DFT-r2SCAN gives cubic CsWF7 [Pa-3, #205] a net moment of 0.0 μB/atom.

DFT-r2SCAN predicts that orthorhombic Bi3TeO7 [C222_1, #20] has an energy of formation of -1.1 eV/atom.

r2SCAN+rVV10 gives BiTh3Te2 [P4/mmm] an energy of formation of -1.1 eV/atom.

DFT-r2SCAN gives AgCd2AlS4 [I-42m] a volume of 23 Å³/atom.

r2SCAN+rVV10 gives a (1 -1 0) slab of triclinic Te2O3F2 [P-1, #2] a surface energy of 0.3 J/m2.

DFT-r2SCAN predicts that hexagonal Nb5Ga4 [P6_3/mcm, #193] has a density of 8.28 g/cm³, an energy above competing phases of 16 meV/atom, a cohesive energy of 5.26 eV/atom and a states at Fermi level of 0.37 per eV per atom.

the study of doping limits (r2SCAN, against HSE06's band edges) predicts that TcAlGe [I4mm] has a n-type doping limit below the conduction-band bottom of 0.10 eV, a p-type doping limit above the valence-band top of -0.21 eV and a higher doping limit of 0.10 eV.

r2SCAN+rVV10 predicts that a (2 0 -1) slab of monoclinic Zr2Sb2H [C2/m, #12] has a surface energy of 0.9 J/m2.

DFT-r2SCAN gives Li2TaNbO6 [R3] a shear modulus of 79 GPa and a Young's modulus of 196 GPa.

DFT-r2SCAN gives cubic Y3ZrN4 [Pm-3m, #221] a net moment of 0.0 μB/atom.

r2SCAN+rVV10 predicts that monoclinic Hf6RuMo11O48 [Cm, #8] (remark: the magnetic order is undecided) has a net moment of 0.0 μB/atom.

DFT-r2SCAN gives cubic ordered Mg0.25Cd0.75Pd3 [Im-3m, #229] a density of 10.82 g/cm³, an energy above competing phases of 21 meV/atom, a cohesive energy of 3.70 eV/atom and a states at Fermi level of 0.93 per eV per atom.

DFT-r2SCAN gives hexagonal Au2CdIn2 [P6_3/mmc, #194] a volume of 23 Å³/atom.

DFT-r2SCAN gives a (10-12) slab of hexagonal HfZr2 [P6/mmm, #191] a surface energy of 2.1 J/m2.

r2SCAN, against HSE06's band edges gives H_{i} in orthorhombic Al2SnO4 [Ama2, #40] a defect's donor level, below the conduction-band bottom of 1.79 eV, a defect's deepest level, from the nearer band edge of 1.79 eV, a defect's acceptor level, above the valence-band top of 2.90 eV and a formation energy of interstitial H⁺ at the valence-band top of -0.95 eV.

DFT-r2SCAN predicts that orthorhombic TaRu6Ga5 [Cmmm, #65] has a net moment of 0.0 μB/atom.

r2SCAN+rVV10 predicts that rhombohedral KPt2S3 [R-3m, #166] has a shear modulus of 19 GPa and a Young's modulus of 50 GPa.

DFT-r2SCAN gives the (001) surface of Fe2O(PO4) [C2/c] a surface energy of 0.9 J/m2.

r2SCAN+rVV10 gives orthorhombic MgGeN2 a depth of the self-trapped hole's level of 0.56 eV and a hole self-trapping energy of 0.02 eV.

DFT-r2SCAN predicts that Mn3Nb(PO4)6 [R3] (remark: the magnetic order is undecided) has a largest atomic moment of 2.50 μB, a magnetisation of 0.06 T, a size of the spin polarisation at Fermi level of 90 % and a lead of parallel spins over the best other order of -15 meV per magnetic atom.

DFT-r2SCAN gives a (2 1 0) slab of orthorhombic YPtZn [Pnma, #62] a work function of 3.6 eV.

r2SCAN+rVV10, against HSE06's band edges gives interstitial S in Pb2Se5 [P1] a defect's acceptor level, above the valence-band top of 0.33 eV and a defect's deepest level, from the nearer band edge of 0.33 eV.

DFT-r2SCAN gives orthorhombic Ba2AlGe2 [Immm, #71] a volume of 30 Å³/atom.

DFT-r2SCAN gives a (0 0 1) slab of orthorhombic Zr3TaSi2 [Fmm2, #42] a surface energy of 2.5 J/m2.

DFT-r2SCAN gives a (1 0 0) slab of cubic ZrPt [Pm-3m, #221] a work function of 4.5 eV.

r2SCAN+rVV10 gives tetragonal NbSe4 [P4/mcc, #124] an elongation of the equilibrium shape of 2.15, a flatness of the equilibrium shape of 1, a share of the equilibrium shape on its main form of face of 58 %, a mean surface energy of the equilibrium shape of 0.292 J/m², a formation energy of a 5 nm particle of -0.560 eV per atom and a sphericity of the equilibrium shape of 0.85.

r2SCAN+rVV10 predicts that ScNiSi [Pnma] has an elongation of the equilibrium shape of 1.15, a flatness of the equilibrium shape of 1.08, a share of the equilibrium shape on its main form of face of 35 %, a mean surface energy of the equilibrium shape of 1.96 J/m², a formation energy of a 5 nm particle of -0.689 eV per atom and a sphericity of the equilibrium shape of 0.93.

the study of doping limits (r2SCAN+rVV10, against HSE06's band edges) gives α-As4S4 a n-type doping limit below the conduction-band bottom of 0.25 eV.

DFT-r2SCAN predicts that Heusler Co2NbAl [Fm-3m, #225] has an energy of the cheapest swap of two unlike atoms of 1.97 eV.

DD-r2SCANH with spin-orbit coupling gives tetragonal ordered Mg0.5Zn0.5S [P-4m2, #115] a calculated band gap of 4.6 eV.

r2SCANh predicts that half-Heusler TiPtSn [F-43m, #216] has a calculated band gap of 1.5 eV.

r2SCAN+rVV10 gives orthorhombic ordered GeSe0.75S0.25 [Pmn2_1, #31] a calculated least direct gap of 0.80 eV.